At the r2SCAN meta-GGA level, the hcp Ru (112̄1)[11̄00] symmetrical tilt grain boundary containing Ta (solute coverage of 1.19 nm⁻²) (remark: this method missed its lab check) shows an E_seg at the most stable site (reference: most stable site in bulk Ru, negative = bound) of -0.34 eV.